We ran vdW-DF2 on half-Heusler yttrium palladium bismuthide (remark: without LO-TO splitting) and found that its highest Γ-point phonon frequency is 134 1/cm.